Calculated properties

CoNi3Si8 (R-3m), (0001) biaxial strain, ε = -0.5%
functional: DFT (PBE)
density of states N(E) averaged over approximately EF ± 0.4 eV: 0.230 states/eV per atom
strain energy: 0.641 meV per atom
half-trace of the in-plane stress tensor (compression negative): -1.503 GPa

Nb3AlC2 (P6_3/mmc)
functional: DFT-LDA
density of states N(E) averaged over approximately EF ± 0.4 eV: 0.304 states/eV per atom

NbO (Pm-3m), (001) biaxial strain, ε = +2%
functional: r2SCAN meta-GGA
density of states N(E) averaged over approximately EF ± 0.2 eV: 0.353 states/eV per atom
strain energy: 18.15 meV per atom
half-trace of the in-plane stress tensor (compression negative): 11.13 GPa

Mn3Co3Pt2 (P4mm), +1% biaxial strain in the (001) plane
functional: r2SCAN meta-GGA
remark: not the ground state
magnetization M: 2.27 Bohr magnetons per atom

HfTi3Si3Ge (Pm)
functional: PET-OMAD-S (machine-learned potential)
remark: without LO-TO splitting
highest-frequency Γ mode without LO–TO splitting: 438 1/cm

ordered Sc0.5In0.5N (Pmmm)
functional: revPBE
remark: doubtful: it includes the strain energy of another functional's geometry
ΔE relative to the Pmm2 configuration: -16.55 meV per atom

ordered SnSe1.25S0.75 (Cm), (010) biaxial strain, ε = +1%
functional: r2SCAN meta-GGA
computed band gap: 0.66 eV

chalcopyrite CdSiAs2 (I-42d), +4.5% biaxial strain in the (001) plane
functional: DFT (PBE)
strain along the (001) plane normal: -5.740 %

PdNi3GeSi3 (Pm), +1% uniaxial strain along [010]
functional: DFT (PBE)
density of states N(E) averaged over approximately EF ± 0.2 eV: 0.332 states/eV per atom
strain energy: 0.154 meV per atom
σ (uniaxial, tension positive): 0.386 GPa

Sr2PbTi3O9 (P4/mmm)
functional: HSE06 hybrid DFT
computed minimum vertical band gap: 3.362 eV

Ir2NiSi6 (I4/mmm)
functional: PET-OMat-S (machine-learned potential)
wavenumber of the lowest-lying optical phonon at the Brillouin zone centre (negative if imaginary): 91.06 1/cm

ordered Hg0.5Zn0.5S (P3m1)
functional: LDA (VWN)
computed band gap: 0.27 eV

SnS, sheet, on the lattice of SnSe
functional: DFT (PBEsol)
average nearest-neighbour interatomic distance: 2.548 Å
distance between the outermost atomic planes: 2.724 Å
⟨d⟩ from the S site to its 5 NNs: 2.917 Å

SnGeSiN4 (Pm), (001) biaxial strain, ε = -1%
functional: DFT (PBE)
strain energy: 2.496 meV per atom
half-trace of the in-plane stress tensor (compression negative): -2.886 GPa

GeSi5 (P3m1)
functional: DFT (PBEsol)
computed band gap: 0.42 eV

GeSi2O6 (C222), +1% biaxial strain in the (001) plane
functional: PET-OMat-S (machine-learned potential)
strain energy: 1.105 meV per atom
half-trace of the in-plane stress tensor (compression negative): 1.194 GPa